Simulation summary

The Sb$_{Al}$ defect in CsCl-type RuAl (doped with 6.25% antimony) was studied in LDA, where its density of states within about 0.4 eV of the Fermi level equals 0.718 states/eV per atom.